Simulation summary

| compound | space group | system | theory | remark | result |
|---|---|---|---|---|---|
| CuTi₂Bi₃ | P4̄m2 | - | rMS-RPBEl | - | density of states within about 0.4 eV of the Fermi level 0.762 states/eV per atom |
| Ti2W2AlC3 | P-6m2 | - | GGA-PBEsol | - | density of states within about 0.4 eV of the Fermi level 0.507 states/eV per atom; shear modulus (Hill average) 136.1 GPa; Young's modulus (Hill average) 338.6 GPa; elastic constant C11 404.5 GPa; elastic constant C12 115.6 GPa; elastic constant C13 142.0 GPa |
| Ti₃InN | Pm3̄m | Ge substituting for In, Ge doping level: 25% | HSE | - | calculated gap between filled and empty levels 0.000 eV |
| Ti₄Al₅ | I4/mmm | - | HISS | - | density of states within about 0.2 eV of the Fermi level 0.528 states/eV per atom |
| Mn₄Co₈SnPb₃ | Pm3̄m | - | GGA-PBEsol | - | density 11.12 g/cm³; mean distance to the nearest neighbour 2.571 Å; lattice constant a 5.980 Å; mean distance from Sn to its 8 nearest neighbours 2.552 Å; mean distance from Pb to its 8 nearest neighbours 2.602 Å |
| Na3NbSe4 | I-43m | neutral Se vacancy, 32-atom cell, from the pure elements | SevenNet-l3i5+D3(BJ) (machine-learned potential) | - | formation energy 2.6 eV |
| CrAlF₆ | R3̄ | (112̄0) face, 7.4 Å thick film | HSE | - | electron affinity 5.7 eV |
| SnPt₄S₁₀ | P1̄ | - | rVV10 | - | calculated widest gap near the Fermi level 0.602 eV; calculated gap between filled and empty levels 0.602 eV |
| Pt2NiCuAl6 | Cm | Zn substituting for Pt (next to 8 Al, 2 Cu and 1 Pt), 1 in 6 | SevenNet-l3i5 (machine-learned potential) | - | substitution energy 2.6 eV |
| Sr₂Ni₂Sn₂N | C2/m | - | SevenNet-l3i5 (machine-learned potential) | - | lowest optical phonon at the zone centre (negative if imaginary) 72.54 cm⁻¹ |
| Na3TlI4 | Cmmm | Te substituting for I (next to 5 Na and 1 Tl), 12.5% Te | r²SCAN | - | calculated widest gap near the Fermi level 2.427 eV; calculated gap between filled and empty levels 0.420 eV |
| ordered RbAlSe₁.₅S₀.₅ | Pm | - | N12-SX | doubtful: it includes the strain energy of another functional's geometry | energy of mixing from RbAlS2 and RbAlSe2 in the Ama2 structure -1.806 meV/atom |
| Mg4Rh2PtAu | R-3m | neutral Pt vacancy, 32-atom cell | TASK | - | density of states within about 0.4 eV of the Fermi level 0.234 states/eV per atom |
| Ca₂TiPb₃O₁₀ | P1̄ | - | r²SCAN | - | hole mass (harmonic mean over directions) 2.675 m_e; energy of mixing from CaTi2O5 and CaPb2O5 in the P-1 structure 29.73 meV/atom |
| Cs₂CrF₆ | - | (110)-oriented film, t ≈ 13 Å, outermost F atoms replaced with Cl | HSE12 | - | net magnetic moment 0.2 μB/atom |
| SrLaNiO₄ | I4mm | (100) face, 9.5 Å thick film | MACE-MPA-0 (machine-learned potential) | - | surface energy 1.1 J/m2 |